Simulation summary

r2SCAN+rVV10 predicts that the etch step (*Ge)2GeBr2 + Br(g) → (*Ge)GeBr3 + *Ge• (Br• breaking the Ge-Ge back bond; once the site has reacted with 1 HBr) on Ge(100)-(2×1), with one H on each dimer atom (1.28 nm² cell) (remark: its electronic state is in doubt; the radical is already chemically bound; without the halogen atom's spin-orbit coupling) has a zero-point correction to the adsorption energy before reaction of 0.01 eV.